First-principles data

| formula | case | method | remark | ΔE_tot w.r.t. the rutile-type phase [meV per formula unit] |
|---|---|---|---|---|
| Zn/Ta co-substituted anatase TiO₂ with 1 Zn and 2 Ta on the Ti sublattice per 16 f.u. | lowest arrangement found, stress-free | LDA | the same calculation in r2SCAN+rVV10 missed its lab check; the rutile cell can't hold a distortion that may lower it; these methods wrongly put other TiO2 phases below rutile | -14.0 |
| anatase TiO2 with 1 Sr for Ti and 1 O vacancy in 12 formula units | lowest arrangement found, stress-free | PBEsol | the same calculation in r2SCAN+rVV10 missed its lab check; the rutile cell is probably only metastable; the rutile cell is partly reconstructed; the rutile cell can't hold a distortion that may lower it; the anatase cell is partly reconstructed; these methods wrongly put other TiO2 phases below rutile | -52.6 |